Within DFT-r2SCAN, the (10-10) surface of Ca-La-Ag compound CaLa<sub>2</sub>Ag<sub>6</sub> in #191 (21.4 Å film) is found to have a nearest-neighbor distance averaged over all atoms of 2.924 Å, a slab thickness between the outermost nuclei of 19.20 Å and a shortest interatomic distance of 2.734 Å.